When the (031) surface of Y3Pt (Pnma) is calculated with r²SCAN, the vacuum work function is 3.34 eV. We ran r²SCAN on LiNb2O5 (Cc) and found that its ρ is 4.90 g cm⁻³, its energy above the convex hull of competing phases is 77 meV/atom and its cohesive energy of the solid is 6.30 eV atom⁻¹. When intermetallic Zr<sub>2</sub>TcIr (Fm-3m, #225) is calculated with r²SCAN, the average volume per atom is 17.6 Å³/atom. We ran r²SCAN on MnCoSi2 (P21) and found that its net spin moment is 0.51 μ_B/atom.